1. GeGa2Se2Te2 (I-4m2): PBEsol V/N 24.0 Å³/atom
2. Nb-Re compound NbRe2 (I4/mmm): PBE elastic constant C33 456.2 GPa, elastic constant C44 137.4 GPa, polycrystalline Poisson's ratio ν (Hill average) 0.305, longitudinal wave velocity of the polycrystalline aggregate 5.381 km s⁻¹, transverse elastic wave velocity in the polycrystal 2.852 km s⁻¹, elastic Debye temperature θD 377.3 K
3. wurtzite InAs (P63mc), -1.5% biaxial strain in the (0001) plane: revPBE softest optical mode frequency at q = 0 (negative if unstable) 39.86 1/cm
4. Ta2TiMoS8 (tantalum titanium molybdenum sulfide) (Pmm2), under biaxial strain of -0.5% in the (010) plane: rev-vdW-DF2 V/N 18.8 Å³/atom